Simulation summary

1. trisilylamine adsorbed on bare GaN(10-10), coverage 1.01 per nm², intact: r2SCAN+rVV10 (remark: at best metastable, as a reacted form is lower in r2SCAN+rVV10) deformation energy of the surface 0.07 eV, deformation energy of the adsorbate 0.16 eV, interaction energy of the deformed adsorbate and surface -1.39 eV, nonlocal dispersion term of the adsorption energy -0.47 eV
2. Ti(NMe2)4 adsorbed on bare In0.5Ga0.5As(110), molecularly adsorbed at 0.51 per nm²: r2SCAN+rVV10 (remark: the alloy is an ordered stand-in) deformation energy of the surface 0.63 eV, deformation energy of the adsorbate 1.56 eV, interaction energy of the deformed adsorbate and surface -3.74 eV, nonlocal dispersion term of the adsorption energy -0.82 eV
3. AlEt3 adsorbed on Si(100)-(2×1), with one NH2 and one H on each dimer, and every NH2 on the same side of the row, molecularly adsorbed at 0.85 per nm²: r2SCAN+rVV10 deformation energy of the surface 0.24 eV, deformation energy of the adsorbate 0.38 eV, interaction energy of the deformed adsorbate and surface -2.10 eV, nonlocal dispersion term of the adsorption energy -0.46 eV
4. O3 on unpassivated amorphous Al2O3, molecularly adsorbed at 0.90 per nm²: r2SCAN+rVV10 (remark: one small patch, and a learned potential made the glass) deformation energy of the surface 0.70 eV, deformation energy of the adsorbate 0.30 eV, interaction energy of the deformed adsorbate and surface -2.20 eV, nonlocal dispersion term of the adsorption energy -0.13 eV, zero-point energy change on adsorption 0.05 eV, highest harmonic wavenumber of the adsorbate 1142 cm-1